DFT results

According to rSCAN, the ordered PbS0.2Se0.8 (100) surface (Immm, No. 71) (8.7-Å-thick slab) has an electron affinity of 3.65 eV. According to GGA-PBE, a sheet of Hf2ZrPtS8 has an electron affinity of 5.41 eV. According to PBE+D3(BJ), a nanosheet of InS (R3m, No. 160) (layer count 4) (remark: doubtful) has an electron affinity of 4.89 eV. According to rSCAN, a sheet of BP (P63/mmc) (3 layers) has an electron affinity of 5.09 eV. At the r²SCAN+rVV10 level, a sheet of PbSn3O4 (Amm2) (2 layers) (remark: doubtful) shows an electron affinity of 3.97 eV. According to GGA-PBEsol, the (100) surface of HfTiO4 (P-421m) (7.1 Å film) has an electron affinity of 5.23 eV. According to GGA-PBE, the (11-20) surface of Al4PAsSb2 (R3m) (4.2 Å film) has an electron affinity of 3.71 eV. At the rSCAN level, the ordered Cs0.5Rb0.5CuO2 (010) surface (Amm2, No. 38) (12.7-Å-thick slab) shows an electron affinity of 3.23 eV. According to GGA-PBE, the monoclinic NiWO4 (001) surface (7.4-Å-thick slab) has an electron affinity of 6.04 eV. According to GGA-PBEsol, the MgZrO3 (11-20) surface (R3c, No. 161) (10.7-Å-thick slab) has an electron affinity of 2.64 eV. At the GGA-PBE level, a neutral vacancy on the Sn sublattice (V_Sn) in a sheet of SnSe2 (36-site supercell) shows an electron affinity of 5.25 eV. At the PBE+D3(BJ) level, a nanosheet of BiSbTe3 (C2/m, No. 12) (thickness 1 layer) shows an electron affinity of 4.24 eV. At the PBEsol+D3(BJ) level, a nanosheet of Sb2OTe2 (C2/m, No. 12) (thickness 1 layer) shows an electron affinity of 3.54 eV. At the GGA-PBEsol level, the zircon-type YAsO4 (110) surface (I4_1/amd, No. 141) (10.0-Å-thick slab) shows an electron affinity of 4.16 eV. At the HSE level, the ScGaAlN3 (010) surface (Imm2, No. 44) (6.6-Å-thick slab) shows an electron affinity of 2.05 eV. According to r²SCAN+rVV10, a nanosheet of Sb2SeTe2 (R-3m, No. 166) (layer count 2) has an electron affinity of 4.65 eV. According to PBE+D3(BJ), a nanosheet of ordered SnSe0.25S1.75 (P3m1, No. 156) (thickness 1 layer) (remark: doubtful) has an electron affinity of 5.17 eV. According to HSE06@PBE, a nanosheet of ZrSSe (P3m1, No. 156) (thickness 1 layer) (remark: doubtful) has an electron affinity of 4.75 eV. In experiments on SiO2 (amorphous), the electron affinity is 0.9 eV (300 K, approximate). At the HSE06@PBE level, the (0001) surface of α-quartz SiO2 (P3221) (10.9 Å film) shows an electron affinity of 4.06 eV. At the PBE0@PBE level, a nanosheet of ordered Hf0.75Zr0.25SSe (P3m1, No. 156) (layer count 2) (remark: doubtful) shows an electron affinity of 4.40 eV. At the rev-vdW-DF2 level, the beta-NaFeO2-type LiInSe2 (010) surface (4.2-Å-thick slab) shows an electron affinity of 4.11 eV. At the GGA-PBEsol level, the (0001) surface of Sr3GaN3 (P63/m) (5.4 Å film) shows an electron affinity of 2.55 eV. At the GGA-PBEsol level, the KAgBr2 (10-10) surface (P-3m1, No. 164) (11.0-Å-thick slab) shows an electron affinity of 3.26 eV. According to HSEsol, the SrCdF4 (11-20) surface (R-3m, No. 166) (7.9-Å-thick slab) has an electron affinity of 2.14 eV.